Computed values

## Pd2Si (P-62m), Fe2P prototype, fully relaxed shear in the (0001)[-12-10] slip system
r2SCAN results
strain along the plane normal under 1.4% shear: 0.0 %
strain along the plane normal under 3.5% shear: 0.4 %
strain along the plane normal under 7% shear: 1.5 %
strain along the plane normal under 10.5% shear: 3.0 %
strain along the plane normal under 12.2% shear: 3.8 %
strain along the plane normal under 14% shear: 4.7 %

## CdSe (F-43m), in shear on (111) along [11-2], other stresses relaxed
r2SCAN results
strain along the plane normal under 42% shear: -3.8 %
strain along the plane normal under 45.5% shear: -4.2 %
strain along the plane normal under 47.2% shear: -4.4 %
strain along the plane normal under 49% shear: -4.6 %

## ZnO (P63mc), wurtzite, equibiaxial tensile strain in the (10-10) plane, out-of-plane stress relaxed
r2SCAN results
remark: past the first instability in r2SCAN
out-of-plane strain at 14% biaxial strain: -13.9 %
out-of-plane strain at 15% biaxial strain: -14.9 %
out-of-plane strain at 16% biaxial strain: -14.1 %

## CaO (Fm-3m), fully relaxed (111)[11-2] shear deformation
r2SCAN results
remark: past the first instability in r2SCAN
strain along the plane normal under 21% shear: 3.8 %
strain along the plane normal under 24.5% shear: 5.0 %
strain along the plane normal under 28% shear: 6.2 %
strain along the plane normal under 31.5% shear: 7.6 %
strain along the plane normal under 35% shear: 8.8 %
strain along the plane normal under 38.5% shear: 10.2 %

## InP (F-43m), ordered alloy with Si on 1 of 8 In sites, neutral In7SiP8 cell of symmetry F-43m, in shear on (111) along [11-2], other stresses relaxed
r2SCAN results
strain along the plane normal under 38.5% shear: -2.3 %
strain along the plane normal under 39.4% shear: -2.4 %

## LiF (Fm-3m), in shear on (111) along [11-2], other stresses relaxed
r2SCAN results
remark: past the first instability in r2SCAN
strain along the plane normal under 21% shear: 3.5 %
strain along the plane normal under 24.5% shear: 4.6 %
strain along the plane normal under 28% shear: 5.8 %
strain along the plane normal under 31.5% shear: 7.0 %
strain along the plane normal under 35% shear: 8.3 %
strain along the plane normal under 38.5% shear: 9.5 %

## Ag (Fm-3m), fully relaxed (111)[-1-12] shear deformation
r2SCAN results
strain along the plane normal under 1.4% shear: 0.0 %
strain along the plane normal under 3.5% shear: 0.1 %
strain along the plane normal under 7% shear: 0.5 %
strain along the plane normal under 10.5% shear: 1.1 %

## AlSb (F-43m), in shear on (111) along [11-2], other stresses relaxed
r2SCAN results
strain along the plane normal under 1.4% shear: 0.0 %
strain along the plane normal under 3.5% shear: 0.1 %
strain along the plane normal under 7% shear: 0.1 %
strain along the plane normal under 10.5% shear: 0.1 %
strain along the plane normal under 14% shear: 0.1 %
strain along the plane normal under 17.5% shear: 0.0 %

## AlAs (F-43m), shear plane (111), shear direction [11-2], isotropic tension held at 2 GPa, remaining stresses relaxed, with the hydrostatically expanded crystal as the stress and strain reference
r2SCAN results
strain along the plane normal under 42% shear: -2.2 %
strain along the plane normal under 45.5% shear: -2.7 %
strain along the plane normal under 49% shear: -3.3 %
strain along the plane normal under 52.5% shear: -3.7 %

## TiO2 (I41/amd), anatase structure, in shear on (010) along [100], other stresses relaxed
r2SCAN results
remark: past the first instability in r2SCAN
strain along the plane normal under 38.5% shear: 0.8 %
strain along the plane normal under 42% shear: 1.6 %

## RuSi (Pm-3m), sheared along [001] on the (110) plane with hydrostatic pressure held at 8 GPa, remaining stresses relaxed, stress and strain referenced to the hydrostatically compressed crystal
r2SCAN results
remark: past the first instability in r2SCAN
strain along the plane normal under 35% shear: 9.7 %